## ScSnF7 (Imma, no. 74)
DFT-r2SCAN results
average voltage vs. Li down to 1.5 V: 3.00 V
capacity for lithium uptake on discharge to 1.5 V: 361 mAh/g
ΔV/V (Li half-cell, discharged to 1.5 V): -3 %

## MnZrF8 (Cmmm, no. 65)
DFT-r2SCAN results
average voltage vs. Li down to 1.5 V: 3.23 V
capacity for lithium uptake on discharge to 1.5 V: 360 mAh/g
ΔV/V (Li half-cell, discharged to 1.5 V): 17 %

## kotoite-type Co3(BO3)2
r2SCAN+U results
average voltage vs. Li down to 1.5 V: 2.25 V
capacity for lithium uptake on discharge to 1.5 V: 546 mAh/g
ΔV/V (Li half-cell, discharged to 1.5 V): 46 %
share of the capacity that could be charge-compensated by complete reduction of cobalt: 100 %

## Ca2Bi2(PO4)3Cl (P1, no. 1)
r2SCAN+rVV10 results
average voltage vs. Li down to 1.5 V: 2.68 V
capacity for lithium uptake on discharge to 1.5 V: 196 mAh/g
ΔV/V (Li half-cell, discharged to 1.5 V): 10 %
share of the capacity that could be charge-compensated by complete reduction of bismuth: 100 %

## AlSnF7 (Imma)
DFT-r2SCAN results
average voltage vs. Li down to 1.5 V: 3.13 V
capacity for lithium uptake on discharge to 1.5 V: 385 mAh/g
ΔV/V (Li half-cell, discharged to 1.5 V): 16 %

## β-Co2As2O7
r2SCAN+U results
average voltage vs. Li down to 1.5 V: 2.75 V
capacity for lithium uptake on discharge to 1.5 V: 371 mAh/g
ΔV/V (Li half-cell, discharged to 1.5 V): 32 %
share of the capacity that could be charge-compensated by complete reduction of cobalt: 76 %

## MnAlF7 (P21/c)
r2SCAN+U results
average voltage vs. Li down to 1.5 V: 3.38 V
capacity for lithium uptake on discharge to 1.5 V: 499 mAh/g
ΔV/V (Li half-cell, discharged to 1.5 V): 23 %

## Fe2(P2O7)Cl2 (P-3)
DFT-r2SCAN results
average voltage vs. Li down to 1.5 V: 2.71 V
capacity for lithium uptake on discharge to 1.5 V: 545 mAh/g
ΔV/V (Li half-cell, discharged to 1.5 V): -21 %
share of the capacity that could be charge-compensated by complete reduction of iron: 83 %

## Ni3(PO4)2 (P21/c)
r2SCAN+U results
average voltage vs. Li down to 1.5 V: 2.77 V
capacity for lithium uptake on discharge to 1.5 V: 439 mAh/g
ΔV/V (Li half-cell, discharged to 1.5 V): 20 %
share of the capacity that could be charge-compensated by complete reduction of nickel: 100 %

## MnHfF8 (P42/mmc, no. 131)
DFT-r2SCAN results
average voltage vs. Li down to 1.5 V: 3.23 V
capacity for lithium uptake on discharge to 1.5 V: 278 mAh/g
ΔV/V (Li half-cell, discharged to 1.5 V): -10 %